Simulation summary

Crystal, Space group, Theory, Lightness (L*), CIELAB a*, b*, C* (CIELAB color)
Ca3Pt9B2As, P-3m1, DFT (r2SCAN), 82, -4, 8, 9
NbAu4Zn3, P4/mmm, DFT (r2SCAN), 80, 0.00, -2, 2